## InSc4N5 [I4/m]
r²SCAN results
lattice constant a: 7.187 angstrom
c-axis length: 4.536 angstrom
calculated density: 5.169 g/cm³
mean nearest-neighbor separation: 2.215 angstrom
smallest first-neighbour distance of indium: 2.268 angstrom
d_max from In to its first coordination shell: 2.344 angstrom

## Zn3Pb5S8 [Pm]
PET-OMAD-S (machine-learned potential) results
lowest zone-center optical phonon frequency (negative if imaginary): 14.73 cm-1

## Ge6Se5Te [C2/m], at a pressure of 8 GPa
r²SCAN results
lattice constant a: 12.83 angstrom
cell length b: 3.887 angstrom
c-axis length: 10.96 angstrom
calculated density: 6.443 g/cm³
mean nearest-neighbor separation: 2.709 angstrom
smallest first-neighbour distance of germanium: 2.667 angstrom

## MoZn2 [Cmcm]
PET-OMat-S (machine-learned potential) results
V/N: 15 Å³ per atom

## AlBN2 [R3m], at the lattice parameters of GaBN2
r²SCAN results
remark: without LO-TO splitting
highest Γ-point phonon frequency: 965 cm-1

## SrMgPF [P4/nmm]
r²SCAN+rVV10 results
CBM effective mass: 0.45 m_e

## anhydrous phase B (Mg14Si5O24), (001) biaxial strain, ε = -1%
HISS results
computed smallest valence-to-conduction band gap at the same k-point: 8.096 eV

## Ca2VInAl2S8 [P-42m]
r²SCAN results
net magnetization: 0.1 Bohr magnetons per atom

## BaPb2Te3 [P-3m1]
HSE results
ΔEf: -1.0 eV/atom

## InLaAu2Zn2 [C2/m]
r²SCAN results
Debye temperature from elastic constants: 207.4 K

## LuSnO [P4/nmm]
MACE-MPA-0 (machine-learned potential) results
ΔEf: -2.3 eV/atom

## Al2TaC2 [C2/c]
RPA@r²SCAN results
ΔEf: 0.0 eV/atom

## MnNbO3 [R-3c]
v2-sregTM results
net magnetization: 0.8 Bohr magnetons per atom

## CaCu6As2 [P4/mmm], shear strain of +2.25% between the [110] and [001] directions
r²SCAN results
electronic density of states near the Fermi level (within about 0.2 eV): 0.298 states/eV per atom

## Co3Ni4Pt [P2/m]
PET-OMat-S (machine-learned potential) results
ΔEf: 0.0 eV/atom

## greenockite (cadmium sulfide), +0.5% strain applied along the [1-100] axis
r²SCAN results
computed bandgap: 1.6 eV
experimental value: unstrained CdS (P63mc): band gap 2.4 eV (bulk)

## KAuCdSe2 [P2/c]
r²SCAN results
V/N: 29 Å³ per atom

## lanthanum oxyorthosilicate [C2/c], (001) biaxial strain, ε = -1.5%
HSE results
computed smallest valence-to-conduction band gap at the same k-point: 5.592 eV
hole effective mass (harmonic mean over directions): 2.168 m_e

## MnAs2O6 [P-31m], magnetic configuration: parallel
PBE0 results
net magnetization: 0.6 Bohr magnetons per atom

## CoZr4N5 [I4/m]
HSE results
remark: not the ground state
V/N: 12 Å³ per atom

## BaAgAlF6 [P312], at a pressure of 1.5 GPa
MACE-MPA-0 (machine-learned potential) results
V/N: 17 Å³ per atom

## silver oxide [R-3m], (0001) biaxial strain, ε = +2.4%
PET-MAD-S 1.6 (machine-learned potential) results
strain energy: 4.181 meV atom⁻¹
mean in-plane stress σ∥ (positive = tensile): 1.856 GPa

## TaCo3Al2 [P4/mmm]
GGA-PBEsol results
optical reflectivity at a wavelength of 589 nm: 54.00 %
optical constant n at 589 nm: 3.137
optical constant n at 193 nm: 1.767
absorption index k at 193 nm: 2.452

## Sc3In2N5 [Immm], (100) biaxial strain, ε = +1.5%
PET-MAD-S 1.6 (machine-learned potential) results
strain energy: 7.024 meV atom⁻¹
mean in-plane stress σ∥ (positive = tensile): 6.168 GPa